DFT (r2SCAN) gives rhombohedral BiAlO3 (R3c) a formation enthalpy of -2.32 eV atom⁻¹.
DFT-PBEsol predicts that SnZnTe2 (R-3m) ((2,2) superlattice) has a N(E) within ~0.4 eV of E_F of 0.248 states/eV per atom.
DFT-PBEsol gives Au2Cr3V3 (R-3) ((2,2) superlattice) a formation enthalpy of 0.09 eV atom⁻¹.
DFT-PBEsol gives Zn2Eu2SiGe (P-6m2) ((1,1) superlattice) a magnetization M of 2.33 μB/atom.
DFT-PBEsol gives CdZnS2 (R3m) a hole eff. mass (directional harmonic avg.) of 0.335 m₀.
DFT-PBEsol gives NiCoIr2Sc4 (R-3m) ((1,1) superlattice) a calculated VBM–CBM gap of 0.00 eV.
PET-OMat-S (machine-learned potential) gives Mo2RhCo (I4/mmm) a formation enthalpy of -0.06 eV atom⁻¹.
DFT-PBEsol gives Co3MoTi4 (P4/mmm) a formation enthalpy of -0.34 eV atom⁻¹.
DFT (r2SCAN) predicts that chalcopyrite CuBSe2 (I-42d) has a strong optical absorption onset E_onset at 10 μm⁻¹ of 2.712 eV, a R(589 nm) of 29.87 %, a real part of the complex refractive index at 589 nm of 3.410, an Im(ñ) at 589 nm of 0.002, a real part of the complex refractive index at 193 nm of 2.717 and an Im(ñ) at 193 nm of 1.726.
DFT (r2SCAN) predicts that TaNbCr2C2 (P3m1) has a D_calc of 9.372 g/cm³, a mean distance to the closest neighbouring atom of 2.048 Å, a lattice parameter along the a axis of 3.008 Å, a c lattice constant of 9.088 Å and a mean nearest-neighbour (NN) distance of chromium for a coordination number of 3 of 1.988 Å.
N12 predicts that In2LiAsS2 (I-4m2) has a calculated VBM–CBM gap of 0.85 eV.
DFT (r2SCAN) predicts that B19 WIr (Pmma) has a N(E) within ~0.4 eV of E_F of 0.608 states/eV per atom.
DFT (r2SCAN) predicts that ZnPd2Ag2Sr2Ge3 (P2) ((2,2) superlattice) has an average volume per atom of 20.7 Å³/atom.
DFT (r2SCAN) predicts that Co2WNbTa2Ti2 (P-4m2) ((2,2) superlattice) has a N(E) within ~0.4 eV of E_F of 0.749 states/eV per atom.
HSE06+D3 predicts that a free-standing 2D crystal of Sb2S2Te has an E_vac − E_CBM of 4.68 eV.
DFT (r2SCAN) gives PtNiTi4 (P4/mmm) ((1,1) superlattice) a D_calc of 8.109 g/cm³, a mean distance to the closest neighbouring atom of 2.671 Å, a lattice parameter along the a axis of 3.071 Å, a c lattice constant of 9.667 Å, a mean nearest-neighbour (NN) distance of nickel for a coordination number of 8 of 2.627 Å and a mean nearest-neighbour (NN) distance of platinum for a coordination number of 8 of 2.715 Å.
SCAN gives Ag2BaSbAs (I4mm) ((1,1) superlattice) a N(E) within ~0.4 eV of E_F of 0.358 states/eV per atom.
MGGAC predicts that Nb2LuYO8 (P-1) ((2,2) superlattice) (remark: doubtful) has an average electron effective mass of 1.68 m₀.
DFT (r2SCAN) predicts that SnCu4GeS2Te4 (Pmm2) ((1,1) superlattice) has an average volume per atom of 24.7 Å³/atom.
HISS predicts that FeMnWMoV4 (Pmm2) ((1,1) superlattice) has a N(E) within ~0.4 eV of E_F of 0.335 states/eV per atom.
DFT-PBEsol gives Ni3Co3Ru2Ta2Ti2 (R3m) ((1,1) superlattice) an average volume per atom of 12.8 Å³/atom.
GFN1-xTB (tight binding) gives InGaAs2 (P3m1) (2 + 2 superlattice) an average volume per atom of 25.2 Å³/atom.
hybrid DFT (HSE06) gives dizirconium silicide (I4/mcm) a calculated VBM–CBM gap of 0.00 eV. Measurements on it find a band gap of 0 eV (tetragonal, metallic, no gap).
PET-MAD-S 1.6+D3(BJ) (machine-learned potential) predicts that Sn2Mg2SbPAs2 (P1) ((2,2) superlattice) has a formation enthalpy of -0.33 eV atom⁻¹.
DFT-PBEsol predicts that Fe4CoIr7 (Cmmm) (remark: not the ground state) has a calculated VBM–CBM gap of 0.00 eV.
DFT-PBEsol gives Co5W (Cmmm) a formation enthalpy of 0.00 eV atom⁻¹.
DFT-PBEsol gives Bi2InAuCuAg (Pmm2) ((1,1) superlattice) a R(589 nm) of 69.88 %, a real part of the complex refractive index at 589 nm of 1.971, an Im(ñ) at 589 nm of 4.165, a real part of the complex refractive index at 193 nm of 0.894 and an Im(ñ) at 193 nm of 1.836.
PBEsol+D3 predicts that a sheet of Po2Bi2S (two layers, parallel, Po over S) has an E_vac − E_CBM of 4.49 eV.
DFT (r2SCAN) predicts that PtV4 (R-3m) has an average volume per atom of 13.5 Å³/atom.
MN15-L predicts that B2 ruthenium monoaluminide has a N(E) within ~0.4 eV of E_F of 0.720 states/eV per atom.
LDA (VWN) predicts that PtPdSr6Ba4 (Pmmm) ((1,1) superlattice) has a N(E) within ~0.4 eV of E_F of 1.040 states/eV per atom.
EAM (force field) gives Cu3NiPt2Pd2 (P4mm) ((1,1) superlattice) an isotropic shear modulus μ (Hill approximation) of 50.92 GPa, a Young's modulus (Voigt–Reuss–Hill average) of 138.5 GPa, a Γ-point frequency of the computational cell's topmost phonon branch of 244.9 cm⁻¹, a ν_VRH of 0.360, a longitudinal wave speed c_L in a polycrystal of 4.130 km/s and a polycrystalline transverse sound velocity of 1.933 km/s.